Q: What does LAK on r2SCAN geometries give for a Ga atom (bonded to 4 O; 2.92 Å from the defect) at an O vacancy (charge +2; the missing O was bonded to 2 In and 1 Ga; nearest metals In at 2.3 Å, Ga at 2.9 Å, In at 3.0 Å, Ga at 3.7 Å and Ga at 3.8 Å) in amorphous form of InGaZnO4 (remark: such values missed their lab check; a learned potential made the glass)?
A: The quadrupole coupling C_Q of ⁷¹Ga is 19.1 MHz.